Computed values

Calculations on the sulfur–oxygen complex (S$_\text{N}$–O$_\text{N}$) in c-boron nitride (charge +1, spin 1/2, about Cs symmetry, nucleus: O with 3 B at 1.54 to 1.55 Å, part of the defect, 2.11 Å from the atom with the most spin) with PBEsol on HSE06 geometries (remark: this charge is never the stable one) yield a Fermi contact hyperfine coupling a$_{iso}$ of ¹⁷O of -199 MHz, an electron–nuclear dipolar coupling constant T for ¹⁷O (A∥ = A$_{iso}$ + 2T) of -7.95 MHz, an e²qQ/h for ¹⁷O of 6.26 MHz and a N↑ − N↓ in the atom's Voronoi cell of 0.071 electrons. With DD-PBE0 on HSE06 geometries, we obtain for Pt on Al's site in α-Al2O3 [R-3c] (charge +2, spin 1/2, about C1 symmetry, nucleus: O with 3 Al at 1.92 to 2.11 Å and 1 Pt at 1.95 Å, 1.95 Å from the atom with the most spin) a Fermi contact hyperfine coupling a$_{iso}$ of ¹⁷O of -2.49 MHz, an electron–nuclear dipolar coupling constant T for ¹⁷O (A∥ = A$_{iso}$ + 2T) of -8.20 MHz, an e²qQ/h for ¹⁷O of -6.23 MHz and a N↑ − N↓ in the atom's Voronoi cell of 0.035 electrons.